r²SCAN+rVV10 gives the band of the N-H stretch of NH bonded to Hf and N (one mode per cell) at the reacting site after the step O-HfCl3* + Me2NNH2 → O-HfCl2(NHNMe2)* + HCl (earlier: HfCl4 binds at O-H and loses Cl as HCl) on low-cristobalite SiO2(101) (single-silanol coverage: 4.9 nm⁻²) (supercell cross-section 1.6 nm²) (remark: such values missed their lab check in r2SCAN+rVV10; the product may have lower forms) a harmonic normal-mode frequency of 3491 cm-1, a band position with Morse anharmonic correction of 3323 cm-1 and a harmonic frequency with H replaced by D of 2559 cm-1.